Calculated properties

With r2SCAN+rVV10, we obtain for a (101̄2)-oriented surface of GeInTe₃ (space group P3̄1m) a surface energy γ of 0.3 J/m2.
Calculations on a (211)-oriented surface of BaO₄S (space group P4̄3m) with r²SCAN (remark: perhaps lowered by a distortion) yield a surface energy γ of 0.4 J/m2.
With r²SCAN, we obtain for a (101)-oriented surface of B₁₂C₂Tm (space group Imma) a surface energy γ of 2.1 J/m2.
Calculations on the (001) surface of Li4Cu9AlAs2Cl2 (space group P4mm) with r²SCAN yield a surface energy γ of 0.2 J/m2.